First-principles data

Within N12-SX, I substituting for Se (site 3 of 3) in a sheet of VPtSe3Te (16.7% I) (remark: doubtful: this k-mesh is coarse for a metal) is found to have a work function of 4.51 eV.
A (1 0 0) slab of HfGaAl (P4/nmm) (3.8 Å thin film) was studied in r2SCAN+SOC, where its work function equals 4.18 eV.
Within rev-vdW-DF2, a sheet of HfSe5 (Cmcm) (layer count 1) (remark: doubtful) is found to have a work function of 5.18 eV.
A (10-10) slab of MoPd2Au2 (P-3m1) (4.8 Å thin film) was studied in HSE12s, where its work function equals 4.75 eV.
A (1 1 0) slab of MgSc2Fe (P4/mmm) (4.4 Å thin film) was studied in r2SCAN+SOC, where its work function equals 3.39 eV.
A (1 0 0) slab of YNi2Al2 (I4/mmm) (4.0 Å thin film) was studied in HSE06 hybrid DFT, where its work function equals 3.74 eV.
Within r2SCAN meta-GGA, a (010) film of AgCo2NiF8 (~10 Å thick, indexed on the ordered crystal's axes, outermost F replaced by Br) is found to have a work function of 6.19 eV.
Within DFT (PBEsol), a (1 1 0) slab of IrRhIn2 (Fm-3m) (11.3 Å thin film) is found to have a work function of 4.82 eV.